Task: estimate the DFT-HSE06 result for a near-interface Si dangling bond (three Si–C back bonds) in polar-face 4H-SiC/SiO₂ after F addition (0.8 Å into the 4H-SiC from interface 1, the Si face, (0001), of 4H-SiC against SiO2) (remark: one site in one model; the site was built around H, so may be tight; a lower structure may be missing; not checked against measurements).
Answer: binding energy (positive if bound) relative to interstitial F 7.3 Å into the 4H-SiC (Fermi level at the VBM of 4H-SiC) 3.91 eV, binding energy (positive if bound) relative to interstitial F 7.3 Å into the 4H-SiC (Fermi level at mid-gap of 4H-SiC) 6.11 eV and binding energy (positive if bound) relative to interstitial F 7.3 Å into the 4H-SiC (Fermi level at the CBM of 4H-SiC) 4.61 eV